{"compound": "La2 Pt3 Sn1", "space_group": "P63/mmc", "system": "Al_{Sn} center, on 1 of 6 sublattice sites", "method": "r2SCAN+SOC", "remark": "doubtful: it includes the strain energy of another functional's geometry", "substitution energy E_sub [eV]": -0.20}
{"compound": "Ag4 Au5 Zn4(110)", "space_group": "I4/m", "system": "film thickness 14.2 Å", "method": "PBEsol", "near-Fermi-level density of states (DOS, window half-width ≈ 0.2 eV) [states/eV per atom]": 0.311}
{"compound": "Ca1 Co4 In6(001)", "space_group": "I-42m", "system": "film thickness 14.3 Å", "method": "HSE06", "remark": "doubtful: it includes the strain energy of another functional's geometry", "surface energy γ [J m⁻²]": 1.07}
{"compound": "Au1 Rh3 Y2", "space_group": "R-3m", "system": "In_{Au} center, on 1 of 4 sublattice sites", "method": "r2SCAN+SOC", "near-Fermi-level density of states (DOS, window half-width ≈ 0.4 eV) [states/eV per atom]": 0.724}
{"compound": "padmaite (PdBiSe)", "system": "(001) surface plane, film thickness 6.4 Å", "method": "r2SCAN+SOC", "remark": "doubtful: it includes the strain energy of another functional's geometry", "surface energy γ [J m⁻²]": 0.45}
{"compound": "Zr2Ti2VN5", "space_group": "I4mm", "method": "r²SCAN", "lattice parameter a [angstrom]": 3.097, "c lattice constant [angstrom]": 21.95, "theoretical density [g/cm^3]": 6.297, "mean nearest-neighbour distance [angstrom]": 2.116, "shortest interatomic distance d_min [angstrom]": 1.984}
{"compound": "Ag1 Au1 K2 Te2(11-20)", "space_group": "P-6m2", "system": "film thickness 7.0 Å", "method": "WC", "electron affinity [eV]": 2.75}
{"compound": "Fe4 Ge2 Hf1", "space_group": "P42/mnm", "method": "SevenNet-l3i5 (machine-learned potential)", "bulk modulus K [GPa]": 148}
{"compound": "Cu5Sn", "space_group": "F-43m", "method": "HSE06", "near-Fermi-level density of states (DOS, window half-width ≈ 0.4 eV) [states/eV per atom]": 0.327}
{"compound": "Ti2W", "space_group": "I4/mmm", "system": "(110) surface, 9.0 Å film", "method": "HSE06", "calculated band gap [eV]": 0.00}
{"compound": "Ba1 Li2 O4 Ti1", "space_group": "I-42m", "system": "neutral V_{O} center, 32-atom supercell, referenced to the pure elements", "method": "r²SCAN", "defect formation energy [eV]": 6.46}
{"compound": "Hf1 P3 Y2(110)", "space_group": "I4/mmm", "system": "film thickness 13.6 Å", "method": "PBEsol", "near-Fermi-level density of states (DOS, window half-width ≈ 0.2 eV) [states/eV per atom]": 0.264}
{"compound": "Cu1 Ge1 Hf1 Si1(100)", "space_group": "P4/nmm", "system": "film thickness 11.1 Å", "method": "LDA", "WF [eV]": 4.47}
{"compound": "Mn5Si3-type pentatitanium trisilicide", "system": "Pb_{Ti} center (8-fold site), on 1 of 30 sublattice sites", "method": "PBEsol", "near-Fermi-level density of states (DOS, window half-width ≈ 0.4 eV) [states/eV per atom]": 0.739}
{"compound": "Al1 Au1", "space_group": "Pnma", "method": "BEEF-vdW", "remark": "doubtful: it relaxed to a cell whose proportions differ from the given one's by over 8%", "atomic volume [Å³ per atom]": 17.9}
{"compound": "nickel(II) pyrophosphate (Ni2P2O7)", "space_group": "C2/m", "system": "(110) surface plane, film thickness 5.0 Å", "method": "PBEsol+SOC", "remark": "not the ground state", "maximum atom-resolved spin moment [μB]": 1.583, "largest absolute orbital contribution to an atom's magnetic moment [μB]": 0.180}
{"compound": "CsAuTe2Se", "space_group": "C2/c", "system": "neutral Te vacancy, 40-atom cell", "method": "r²SCAN", "mean radial displacement of the defect's first coordination shell (positive outward) [angstrom]": -0.606, "maximum host-atom displacement [angstrom]": 1.602}
{"compound": "ScGe2", "space_group": "Cmcm", "system": "(100) surface, 5.8 Å film", "method": "HSE06", "remark": "doubtful: it includes the strain energy of another functional's geometry", "surface energy γ [J m⁻²]": 1.57}
{"compound": "Pb3 S3 Se2 Sn2(100)", "space_group": "I4mm", "system": "film thickness 8.4 Å", "method": "r²SCAN", "surface energy γ [J m⁻²]": 0.18}
{"compound": "NiAs-type MgTe", "space_group": "P63/mmc", "system": "Y substituting for Mg, 1 in 18", "method": "revM11", "remark": "doubtful", "M_tot per cell [μB]": 1, "maximum atom-resolved spin moment [μB]": 0.027}
{"compound": "InAl7N8", "space_group": "Pm", "system": "C substituting for N (site 2 of 8), 1 in 16", "method": "r²SCAN", "lattice parameter a [angstrom]": 5.504, "unit-cell parameter b [angstrom]": 3.146, "c lattice constant [angstrom]": 10.28, "average of the 4 shortest interatomic distances from the doping site [angstrom]": 2.005, "lattice volume change on a per-atom basis [%]": 1.155}
{"compound": "Mo4 Ta3 Ti1", "space_group": "P4/mmm", "system": "Nb_{Ta} center (site 2 of 3), on 1 of 12 sublattice sites", "method": "r²SCAN", "lattice parameter a [angstrom]": 4.529, "c lattice constant [angstrom]": 6.402, "average of the 8 shortest interatomic distances from the doping site [angstrom]": 2.767, "lattice volume change on a per-atom basis [%]": -0.007}
{"compound": "NbW3", "space_group": "P42/mmc", "system": "neutral W vacancy (12-fold site), 32-atom cell, Nb-rich", "method": "r2SCAN+D3(BJ)", "defect formation energy [eV]": 4.00}
{"compound": "Hf1 In1 Zr6", "space_group": "P4/mmm", "system": "neutral V_{Zr} center (next to 4 Hf and 8 Zr), 32-atom supercell, referenced to the pure elements", "method": "r²SCAN", "defect formation energy [eV]": 2.76}